Computed values

r²SCAN gives a RhAs/GaAs(110) Schottky contact an interfacial energy of 0.82 J/m².
r²SCAN predicts that a NbS/Si(110) Schottky contact has an interfacial energy of 0.83 J/m².
r²SCAN gives IrSn2 on GaN(0001) an interfacial energy of 1.76 J/m².
r²SCAN predicts that a HfIr3/diamond(100) Schottky contact has an interfacial energy of 4.04 J/m².
r²SCAN predicts that LaIr5 on Si(111) has an interfacial energy of -1.93 J/m².
r²SCAN predicts that a Pt5Ga3/SiGe(100) Schottky contact has an interfacial energy of -0.01 J/m².
r²SCAN predicts that a PdH/α-Ga2O3(0001) Schottky contact has an interfacial energy of 0.91 J/m².
r²SCAN gives Ti2Ga3 on CdSe(10-10) an interfacial energy of 0.68 J/m².
r²SCAN gives a ScAu/SiGe(110) Schottky contact an interfacial energy of 0.15 J/m².
r²SCAN predicts that a Ta3Au/SiGe(110) Schottky contact has an interfacial energy of 0.79 J/m².